First-principles data

Er2NiAs2 in P63/mmc, (10-14) surface, ending in As over Er by r2SCAN → average surface stress (f_xx + f_yy)/2 (positive in tension) 1.2 N/m
Pt2ZnAl2 in P-3m1, no. 164, (01-11) face, top layer Al, then Pt by r2SCAN → average surface stress (f_xx + f_yy)/2 (positive in tension) 0.5 N/m
Ca3Zn4Si4 in Immm, no. 71, (100) face, top layer Ca3Zn4Si4, then Ca3Zn4Si4 by r2SCAN → average surface stress (f_xx + f_yy)/2 (positive in tension) 0.9 N/m
Ho2Zn17 in R-3m, (10-11) surface, ending in half a plane of Zn over 2 Zn by r2SCAN → average surface stress (f_xx + f_yy)/2 (positive in tension) 1.0 N/m
Ag2NiCr3Se8 in R-3m, (0001) surface, ending in half a plane of Ni over Ag by r2SCAN → average surface stress (f_xx + f_yy)/2 (positive in tension) -0.4 N/m
Ta2Ru in I4/mmm, no. 139, (101) face, top layer half a plane of Ru, then Ta by r2SCAN → average surface stress (f_xx + f_yy)/2 (positive in tension) 3.1 N/m
NpB4 in P4/mbm, no. 127, (100) face, top layer NpB, then B by r2SCAN → average surface stress (f_xx + f_yy)/2 (positive in tension) 2.1 N/m
C26H36Cd2N2S6 in P-1, no. 2, (-111) face, top layer H (out of HS), then H, C (out of CH), half a plane of H, H (out of CH), H2S, C, S (out of HS) and CdNH2 by r²SCAN+rVV10 → average surface stress (f_xx + f_yy)/2 (positive in tension) 0.0 N/m
double perovskite Ba2MnWO6 in Fm-3m, (100) surface, ending in half a plane of Ba over O by r²SCAN+U → average surface stress (f_xx + f_yy)/2 (positive in tension) 2.1 N/m
Sn(SCN)F in Pnma, no. 62, (010) face, top layer Sn(SCN)F, then Sn(SCN)F by r²SCAN+rVV10 → average surface stress (f_xx + f_yy)/2 (positive in tension) 0.0 N/m
Sc3ZrCu4 in P4/mmm, (110) surface, ending in Sc3ZrCu4 over Sc3ZrCu4 by r2SCAN → average surface stress (f_xx + f_yy)/2 (positive in tension) 1.5 N/m
HfFe2Si2 in Pbcm, (011) surface, ending in Hf over Si by r2SCAN → average surface stress (f_xx + f_yy)/2 (positive in tension) 2.2 N/m